First-principles data

## amorphous Si79Al21 oxide
r2SCAN meta-GGA results
remark: a learned potential made the glass
static k value: 4.27

## melt-quenched amorphous Si–Mg–O–N (34.5 at.% Si, 8.1 at.% Mg, 17.8 at.% O and 39.6 at.% N)
r2SCAN meta-GGA results
remark: a learned potential made the glass
static k value: 8.25

## melt-quenched amorphous Si–B–Ca–O–N (36.6 at.% Si, 2.5 at.% B, 2.1 at.% Ca, 18.8 at.% O and 40 at.% N)
r2SCAN meta-GGA results
remark: a learned potential made the glass
static k value: 7.10

## melt-quenched amorphous In–Sn–Zn–O (14.8 at.% In, 14.8 at.% Sn, 9.3 at.% Zn and 61.1 at.% O)
r2SCAN meta-GGA results
remark: a learned potential made the glass
static k value: 15.3